Calculated properties

Task: estimate the r²SCAN+SOC result for the (010) surface of VRh5 (space group Cmmm) (5.6 Å film).
Answer: work function 4.73 eV

Task: estimate the vdW-DF3-opt1 result for the (100) face of ZrY₂P₃ (space group I4/mmm) (film 9.7 angstroms in thickness).
Answer: work function 3.86 eV